DFT results

According to r2SCAN-D4//ωB97X-D3(BJ), gaseous Rh(PH3)⁻ (triplet, anion of: (phosphine)rhodium) (remark: the singlet is spin-contaminated, so the true gap is probably about twice this; a ground state's spin is unsure; more diffuse functions might bind the anion more) has a relative electronic energy of the singlet (triplet = 0) of -0.13 eV.
At the scalar-relativistic PBE0 level, the Cd + Xe system (two neutral atoms in free space) (lowest-energy state found, with respect to the isolated atoms) (remark: not checked against measurements) shows a V(r = 0.8 Å) of 737.5 eV, a V(r = 0.9 Å) of 471.9 eV, a V(r = 1 Å) of 300.2 eV, a V(r = 1.1 Å) of 193.0 eV, a V(r = 1.2 Å) of 126.4 eV and a V(r = 1.3 Å) of 84.60 eV.
At the DD-RSH-CAM level, P_{Zr} in tetragonal ZrO2 (remark: this method missed its lab check) shows a transition level ε(-1/+1) measured from the VBM of 5.13 eV and a transition level ε(-1/+1) measured down from the CBM of 1.54 eV.
According to r2SCAN+rVV10, a Cl atom (bonded to In, and to Al of the surface) of intact adsorbed InCl3 on non-crystalline Al2O3 carrying 7.2 OH per nm² of surface (adsorbate coverage of 0.90 per nm²) (remark: one small patch, and a learned potential made the glass; the surface is metastable, as it has a lower form; a bond of the surface opens) has a d(Cl–In) of 2.66 Å, a Cl–Al bond length to the surface of 2.31 Å and a vertical offset Δz from the highest non-H atom of the pre-adsorption surface of 0.3 Å.
At the ωB97X-D3(BJ) level, the oxidative addition of CH4 to Rh(acac)(CO) to form RhH(acac)(CH3)(CO) in the gas phase (acac: acetylacetonate) shows an entropy of the singlet transition state for step 2 of 2 relative to the separated reactants at 298 K and 1 bar of -138.9 J/(mol K) and a ΔZPE‡ relative to separated reactants (singlet path, step 2 of 2) of -0.7 kJ/mol.
At the GGA-PBEsol level, H_{i} in 3C-SiC (in the lowest-energy configuration along its migration path) (remark: not checked against measurements) shows a lowest of the three principal elastic dipole components, charge +1, Fermi level pinned to the VBM (positive = lattice dilation) of -1.1 eV, an elastic dipole tensor, middle principal component, q = +1, E_F at VBM, positive if the defect expands the lattice of 4.6 eV and a maximum eigenvalue of the elastic dipole tensor P_ij for q = +1 and E_F = E_VBM (positive = expansive) of 4.6 eV.
According to r2SCAN molecular dynamics, one impact of a neutral 14.3 eV Xe atom on Pt(111) without adsorbates (incident angle 45° (0° = normal), undeflected path 1.09 Å from one Pt and 1.00 Å from a second, both in the top layer, sample at 0 K, depths referenced to the topmost host atom, negative outward) (remark: one trajectory, not a mean) has a potential energy gain after 87.7 fs of 6.16 eV, a potential energy gain after 96.1 fs of 3.91 eV, a potential energy gain after 137.8 fs of 3.80 eV, a potential energy gain after 177.6 fs of 4.15 eV, a potential energy gain after 236.9 fs of 3.85 eV and a potential energy gain after 276.5 fs of 3.37 eV.
According to HSE06 on r2SCAN+rVV10 geometries, an 8-layer stack of BN in Ab Bc Ca Ab Bc Ca Ab Bc stacking (stacking written from the bottom layer up, anion sites capitalized) (remark: not checked against measurements) has a ⟨φ⟩_8 − ⟨φ⟩_7 (layer averages of the electrostatic potential at the atoms, numbered from the lowest layer) of 92.1 mV.
According to rev-vdW-DF2, cobalt carbide (Co3C) in Pnma, no. 62 (remark: not checked against measurements) has a heat of formation at 298 K from harmonic phonons of 0.083 eV/atom.
At the LAK on r2SCAN geometries level, the 42 Zn atoms in a-InGaZnO (In:Ga:Zn = 1:3:6) (undefected host, quenched structure no. 1) (remark: such values missed their lab check; a learned potential made the glass) shows a mean absolute C_Q(⁶⁷Zn) (all sites) of 22.8 MHz, a site-averaged magnitude of the ⁶⁷Zn NMR quadrupolar coupling C_Q (30 sites with 4 O in the first coordination shell) of 22.4 MHz and a site-averaged magnitude of the ⁶⁷Zn NMR quadrupolar coupling C_Q (10 sites with 5 O in the first coordination shell) of 18.2 MHz.
According to DD-RSH-CAM, Mo_{B} in cubic BAs has a zero-phonon line energy E_ZPL for capture of an electron by the defect with charge +1 of 1.15 eV, a Franck–Condon shift for electron capture at charge +1 of 0.11 eV, a mean phonon energy ħω for electron capture at q = +1 of 52 meV, a lower bound to the Huang-Rhys S factor for electron capture at a centre in charge state +1 of 2.1, a classical electron capture barrier for charge state +1 of 2.49 eV and a PL peak position for radiative electron capture by the +1 charge state of 1.04 eV.
According to r2SCAN meta-GGA, an In atom (neighbours O at 2.10, 2.16, 2.17 and 2.21 Å; H at 1.81 Å; nearest metal In at 3.26 Å; 1.81 Å from the defect) at an O vacancy holding two H (charge 0; as two H on metals; the missing O was bonded to 2 In, 1 Ga and 1 Zn; nearest metals Zn at 1.9 Å, Ga at 2.1 Å, In at 2.5 Å, In at 3.1 Å and In at 3.6 Å) in amorphous In-Ga-Zn oxide (In:Ga:Zn = 3:2:1) (remark: not checked against measurements; a learned potential made the glass; with the core hole its sign may differ) has an initial-state In 1s core-level shift (CLS) from the mean In binding energy in the defect-free film of -0.04 eV and a change in the atom's initial-state In 1s binding energy on introducing the defect of -0.39 eV.
According to HISS, an interstitial O2 molecule in amorphous In-Ga oxide (In:Ga = 2:1) (at a site beside a void where it rests at charge 0 as a triplet O2 molecule, with O bonded to In at 2.60 Å, and O bonded to In at 2.54 Å, Fermi level at the conduction band minimum, against O2 gas) (remark: a learned potential made the glass; not checked against measurements, and a related check on crystals missed; without dispersion; one site in one model; includes a lasting rearrangement of the glass) has a formation energy at charge 0 of 0.59 eV, a formation energy at charge -1 of -0.74 eV and a formation energy at charge -2 of -2.07 eV.
According to rev-vdW-DF2, the reaction Ru(hfac)2(CO)* → Ru(hfac)(CO)* + hfac* on Ru(0001) (hfac: hexafluoroacetylacetonate) (remark: this method missed its lab check; the saddle has no imaginary mode on a rigid slab) has an activation energy from the adsorbed reactant of 1.05 eV.
At the r2SCAN meta-GGA level, a periodically ordered alloy containing 1 Zn_Al per 8 Al lattice sites in aluminum nitride (AlN) in P63mc, no. 186 (wurtzite-type, uncharged Al7ZnN8 cell in space group P3m1, [0001] tensile loading with all other stresses relaxed to zero) shows a stored elastic energy at 1% elongation of 0.8 meV/atom, a stored elastic energy at 2.5% elongation of 6.0 meV/atom, a stored elastic energy at 5% elongation of 25.8 meV/atom, a stored elastic energy at 7.5% elongation of 59.5 meV/atom, a stored elastic energy at 10% elongation of 105.8 meV/atom and a stored elastic energy at 12.5% elongation of 162.5 meV/atom.
At the ωB97M-V without VV10//ωB97X-D3(BJ) level, gaseous SnH2Et (name: ethyldihydridotin) (remark: not checked against measurements) shows an orientationally averaged static electronic polarizability of 10.8 Å3.